DFT results

Formula	Symmetry	System	Theory	Remark	Surface energy [J/m²]
Al3Co (100)	P42/mnm, #136	t_film = 12.4 Å	DFT (LDA)	doubtful: it includes the strain energy of another functional's geometry	2.18
AgGaLa6 (100)	I4/mmm, #139	t_film = 5.3 Å	HSEsol	doubtful: it includes the strain energy of another functional's geometry	0.76
SrMg2InSn	I4mm	(100) surface, 9.3 Å film	r2SCAN+SOC	doubtful: it includes the strain energy of another functional's geometry	0.83
AuCu3Pd (001)	C2/c, #15	t_film = 4.3 Å	SevenNet-l3i5 (machine-learned potential)	-	1.12
Cu4Si (110)	I4/m, #87	t_film = 7.9 Å	DFT-PBEsol	-	1.85
AlBi2Ga (110)	I-42d, #122	t_film = 4.5 Å	MS-B86bl	doubtful: it includes the strain energy of another functional's geometry	0.31
AlGaSc (100)	Pnma, #62	t_film = 9.9 Å	BEEF-vdW	doubtful: it includes the strain energy of another functional's geometry	1.57
NiSnY (10-10)	P-62m, #189	t_film = 18.7 Å	DFT (LDA)	doubtful: it includes the strain energy of another functional's geometry	1.63
GeLaRu2Si (100)	I4mm, #107	t_film = 8.5 Å	DFT-r2SCAN	-	2.00
YRhGe	Pnma	(110) surface, 3.6 Å film	DFT-HSE06	doubtful: it includes the strain energy of another functional's geometry	1.57
Hf6MnZn5 (001)	Immm, #71	t_film = 20.5 Å	HISS	doubtful: it includes the strain energy of another functional's geometry	2.03
S5Sc4Se (010)	C2/m, #12	t_film = 7.4 Å	DFT-PBEsol	-	0.70
Cs2F6KRh (110)	Fm-3m, #225	t_film = 9.6 Å	DFT-r2SCAN	-	0.42
Ag3AsCa3Sb2 (10-10)	P-62m, #189	t_film = 19.0 Å	r2SCAN+D3(BJ)	doubtful: it includes the strain energy of another functional's geometry	1.07
Al4Cr3 (100)	I4/mmm, #139	t_film = 6.0 Å	AM05	doubtful: it includes the strain energy of another functional's geometry	2.49
CNTa2 (110)	Cmc21, #36	t_film = 12.4 Å	PET-OMat-S (machine-learned potential)	-	2.62